Formula	Space group	Method	Result
Ba8Ru7O24	R-3m	DFT-r2SCAN	theoretical density 6.80 g/cm3; decomposition energy (negative if stable) -3 meV per atom; energy of cohesion 5.36 eV per atom
AsPt₃Te₅ (0001) surface	P31m, No. 157	RPBE	E_ads(H) from RPBE 0.02 eV
SbSc₃Te	P4/nmm, No. 129	DFT-r2SCAN	shear elastic modulus 40 GPa; E 100 GPa
AgK	Fm3̄m, No. 225	r²SCAN+rVV10	volume 39 A^3/atom